compound; symmetry; functional; remark; result
Sr₃Fe₂SnO₉; P3̄m1, no. 164; r2SCAN+U; -; "sizes of spin moments (with spin-orbit coupling, Fe) 3.50 μB; net spin moment (with spin-orbit coupling) 8.00 μB per formula unit"
CsPdSe; C2/m; r2SCAN+rVV10; -; states at the Fermi level 0.24 per eV per atom
KAsP2O8; P-3; r²SCAN; -; "nearest neighbours (P–O) 1.48 Å; nearest neighbours (As–O) 1.81 Å; nearest neighbours (K–O) 2.89 Å"
MgZr₇H₁₆; Fm3̄m, no. 225; r²SCAN; -; calculated band gap 0.00 eV
LaPtAuSi₂; P4/nmm, no. 129; r²SCAN; -; "nearest neighbours (Pt–Si) 2.43 Å; nearest neighbours (Au–Si) 2.61 Å; nearest neighbours (La–Si) 3.26 Å"
C18H18N2O6; P-1; r2SCAN+rVV10 shifted to the HSE06 gap; -; "refractive index at long wavelengths 1.72; electronic permittivity 2.96; refractive index at 589 nm 1.76; birefringence at long wavelengths 0.325; birefringence at 589 nm 0.358; Abbe number 27"
Ba₂SrCaAu; P4/mmm, no. 123; r²SCAN; -; "nearest neighbours (Sr–Au) 3.12 Å; nearest neighbours (Ba–Au) 3.21 Å; nearest neighbours (Ba–Ca) 4.47 Å"
K₃DyY₂S₆; C2/m, no. 12; HSE06; 4f levels left out; calculated least direct gap 3.68 eV
CaCu(AsO4)(OH); P212121; r²SCAN; -; distance to the next valence band of its spin 0.03 eV
Rb₂AgSbS₄; P2₁/c, no. 14; r2SCAN+rVV10; -; "elastic constant (C44) 11.2 GPa; elastic constant (C55) 12.6 GPa; elastic constant (C66) 12.1 GPa; elastic constant (C15) -2.9 GPa; elastic constant (C25) 1.8 GPa; elastic constant (C35) 7.9 GPa"
YZrAg; Cmcm; r²SCAN; metallic, and in good metals electrons carry most of the heat; "bulk over shear modulus 2.25; longitudinal sound speed 4.26 km/s; transverse sound speed 2.25 km/s; mean sound speed 2.51 km/s; Debye temperature 260 K; minimum lattice thermal conductivity 0.59 W/(m K)"
Au₄BiSb₃; Pm3̄m, no. 221; r²SCAN; -; "colour CIELAB (L*) 91; colour CIELAB (a*) 0.00; colour CIELAB (b*) -4; colour CIELAB (C*) 4"